Calculated properties

When the (100) surface of tetragonal Sc₂AgGa₂ [#127] (film 13.4 angstroms in thickness) is calculated with r2SCAN+D3(BJ)-ATM, the surface energy is 1.77 J/m2.

When a nanosheet of monoclinic ordered MoSe₀.₅Te₁.₅ [#10] (2-layer) is calculated with DFT-HSE06, the calculated minimum vertical band gap is 1.469 eV and the hole effective mass mh* harmonically averaged over directions is 0.583 m₀.

When the (100) surface of Mg3Ge2 [P43212] (10.6 Å film) is calculated with DFT-PBEsol, the near-Fermi-level density of states (DOS, window half-width ≈ 0.2 eV) is 0.312 states/eV per atom.

We ran DFT (LDA) on a nanosheet of orthorhombic ordered SnS₀.₅Se₁.₅ [#31] (1 monolayer) (remark: doubtful) and found that its CBM depth below vacuum is 5.28 eV.

When the (0001) surface of Ti2Mo5 [R-3m] (12.7 Å film) is calculated with DFT-r2SCAN, the surface energy is 3.36 J/m2.

We ran DFT (LDA) on a neutral Mo vacancy in V6MoAl [Pm-3] (32-atom cell) and found that its near-Fermi-level density of states (DOS, window half-width ≈ 0.4 eV) is 1.220 states/eV per atom.

When Zr substituting for Lu (Zr_Lu) in trigonal LuCuIn [#157] (1 in every 9 substituted) is calculated with optB88-vdW (remark: doubtful: it includes the strain energy of another functional's geometry), the ΔE_sub is 0.56 eV.

When the (101) surface of tetragonal PtAuSn₄ [#123] (film 7.6 angstroms in thickness) is calculated with N12 (remark: doubtful: it includes the strain energy of another functional's geometry), the surface energy is 0.42 J/m2.

When the (101̄1) surface of hexagonal Mn₃Ge [#194] (film 12.0 angstroms in thickness) is calculated with HISS, the near-Fermi-level density of states (DOS, window half-width ≈ 0.2 eV) is 0.378 states/eV per atom, the degree of spin polarisation around EF is -22.68 % and the maximum local spin moment is 3.973 μ_B.

We ran MACE-MPA-0+D3(BJ) (machine-learned potential) on orthorhombic InAl₄P₂As₃ [#44] and found that its V/N is 22.7 A^3/atom.

We ran DFT-PBEsol on trigonal MgAgCl₃ [#162] and found that its elastic modulus C33 is 27.74 GPa, its elastic modulus C44 is 1.31 GPa and its Poisson's ratio (Voigt–Reuss–Hill average) is 0.387.

We ran PET-OMat-S (machine-learned potential) on a neutral Si interstitial (Siᵢ) in monoclinic NpSi₂ [#15] (supercell of 24 atoms, under silicon-rich conditions) and found that its E_f is 2.18 eV.